Calculated properties

CaY2Zr3N6 (space group C2/m) / DFT (r2SCAN) / density of electronic states at εF 0.20 per eV per atom
CaScB12 (space group P4/mmm) / DFT (r2SCAN) / density of electronic states at εF 0.097 per eV per atom
Mg6NiIn3 (space group Pnnm) / DFT (r2SCAN) / density of electronic states at εF 0.36 per eV per atom
Cs3Rb3AlF8 (space group R-3m) / DFT (r2SCAN) / density of electronic states at εF 0.10 per eV per atom
CeNiGa (space group Pnma) / DFT (r2SCAN) / density of electronic states at εF 1.18 per eV per atom
Hf2RhGe (space group P2_1/m) / DFT (r2SCAN) / density of electronic states at εF 0.74 per eV per atom
SrMg9Zn3 (space group C2/m) / DFT (r2SCAN) / density of electronic states at εF 0.36 per eV per atom
YRh6Zn5 (space group Immm) / DFT (r2SCAN) / density of electronic states at εF 0.44 per eV per atom
SrPdPtIn (space group R3m) / DFT (r2SCAN) / density of electronic states at εF 0.42 per eV per atom
La3Pd2Ge4 (space group C2/m) / DFT (r2SCAN) / density of electronic states at εF 0.50 per eV per atom
La6Ge2TeSe3 (space group C2/m) / r2SCAN+rVV10 / density of electronic states at εF 0.35 per eV per atom
Sc4Fe2Ga5 (space group P2/m) / DFT (r2SCAN) / density of electronic states at εF 0.65 per eV per atom
La4PdSn8 (space group Pmm2) / DFT (r2SCAN) / density of electronic states at εF 0.37 per eV per atom
Y3CuAu2Cd2In (space group Amm2) / DFT (r2SCAN) / density of electronic states at εF 0.65 per eV per atom
Mg3Hg (space group P63/mmc) / DFT (r2SCAN) / density of electronic states at εF 0.26 per eV per atom
V2Ir5Pd (space group Amm2) / DFT (r2SCAN) / density of electronic states at εF 0.51 per eV per atom